Simulation summary

| Compound | Symmetry | Theory | Result |
|---|---|---|---|
| tetragonal GaAu<sub>3</sub>Ba | P4/nmm | DFT-r2SCAN | mean Bader basin volume (Ba) 25.7 Å³; mean Bader basin volume (Au) 25.9 Å³; mean Bader basin volume (Ga) 15.0 Å³ |
| TiV2Ni | P4mm | DFT-r2SCAN | mean Bader basin volume (Ti) 10.9 Å³; mean Bader basin volume (V) 13.2 Å³; mean Bader basin volume (Ni) 16.4 Å³ |
| tetragonal SnRh<sub>6</sub>Nb | P4/mmm | DFT-r2SCAN | mean Bader basin volume (Nb) 11.7 Å³; mean Bader basin volume (Rh) 15.4 Å³; mean Bader basin volume (Sn) 14.3 Å³ |
| monoclinic NaTaAs<sub>2</sub>O<sub>8</sub> | C2/m | DFT-r2SCAN | mean Bader basin volume (Na) 9.3 Å³; mean Bader basin volume (Ta) 8.9 Å³; mean Bader basin volume (As) 8.1 Å³; mean Bader basin volume (O) 16.5 Å³ |
| tetragonal In<sub>2</sub>AgPt<sub>2</sub>Mg<sub>5</sub> | P4/mbm | DFT-r2SCAN | mean Bader basin volume (Mg) 6.9 Å³; mean Bader basin volume (Pt) 34.2 Å³; mean Bader basin volume (Ag) 36.6 Å³; mean Bader basin volume (In) 28.2 Å³ |
| Mg2Ge | P4/nmm | DFT-r2SCAN | mean Bader basin volume (Mg) 7.2 Å³; mean Bader basin volume (Ge) 46.5 Å³ |
| Hf3TiRu2 | P4/mmm | DFT-r2SCAN | mean Bader basin volume (Hf) 15.8 Å³; mean Bader basin volume (Ti) 16.1 Å³; mean Bader basin volume (Ru) 21.9 Å³ |
| orthorhombic BiAu<sub>10</sub>La | Pmmm | DFT-r2SCAN | mean Bader basin volume (La) 22.1 Å³; mean Bader basin volume (Au) 20.2 Å³; mean Bader basin volume (Bi) 27.6 Å³ |
| PrO | Fm-3m | DFT-r2SCAN | mean Bader basin volume (Pr) 19.8 Å³; mean Bader basin volume (O) 13.2 Å³ |
| orthorhombic Sn<sub>5</sub>Ag<sub>4</sub>Ba<sub>2</sub> | Immm | DFT-r2SCAN | mean Bader basin volume (Ba) 27.8 Å³; mean Bader basin volume (Ag) 23.3 Å³; mean Bader basin volume (Sn) 29.8 Å³ |
| triclinic RuS<sub>3</sub>Cl<sub>8</sub> | P-1 | r2SCAN+rVV10 | mean Bader basin volume (Ru) 13.5 Å³; mean Bader basin volume (S) 18.1 Å³; mean Bader basin volume (Cl) 27.7 Å³ |
| orthorhombic VK<sub>5</sub>O<sub>4</sub>F<sub>2</sub> | Amm2 | DFT-r2SCAN | mean Bader basin volume (K) 19.9 Å³; mean Bader basin volume (V) 7.8 Å³; mean Bader basin volume (O) 19.0 Å³; mean Bader basin volume (F) 18.1 Å³ |